At the PET-OMat-S (machine-learned potential) level, FeCoNi₆ [P4/mmm] shows a lowest optical phonon frequency at Γ (imaginary shown as negative) of 151.1 1/cm.
According to vdW-DF-cx, ReMoO₆ [P4/mmm] (pressurized to 7.5 GPa) has a mean density of states in a window of roughly ±0.2 eV centred on EF of 0.154 states/eV per atom.